Simulation summary

## Sn2Pd13 (P-1, No. 2), (0 1 0) slab, 11.9 Å film
r2SCAN results
calculated band gap: 0.00 eV

## Zn2AgSc4Mg (R-3m, No. 166), (11-20) slab, 7.2 Å film
HSEsol results
calculated band gap: 0.00 eV

## CuMg2F8 (C2/m, No. 12)
HSE06 results
calculated band gap: 1.45 eV

## TiSc2As3 (I4/mmm, No. 139)
PBEsol results
calculated band gap: 0.00 eV

## InAl3Sb3As (P1)
r2SCANh results
calculated band gap: 1.51 eV

## Sc5CN4 (I4/m, No. 87), (0 0 1) slab, 6.7 Å film
HSE06 results
calculated band gap: 0.00 eV

## CrIrNi (P21/m)
HSE06 results
calculated band gap: 0.00 eV

## InMg5 (R32, No. 155), (10-10) slab, 4.7 Å film
HSE06 results
calculated band gap: 0.00 eV

## Ga2AlPdNi4 (P4/mmm, No. 123)
PBEsol results
calculated band gap: 0.00 eV

## GaNiPdMn (I-4m2, No. 119), (1 0 0) slab, 7.6 Å film
HSE06 results
calculated band gap: 0.00 eV

## LaScNiP2 (P63mc), (10-10) surface, 6.9 Å film
HSE06 results
calculated band gap: 0.00 eV

## Ga2SiS (I-42d, No. 122), (1 1 0) slab, 9.8 Å film
r2SCAN results
calculated band gap: 1.12 eV